First-principles data

crystal	functional	calculated direct band gap [eV]	measured
rock-salt SrSe	PBEsol	2.705	smallest direct gap 4.47 eV (NaCl type, single crystal, 2 K, direct gap at X point)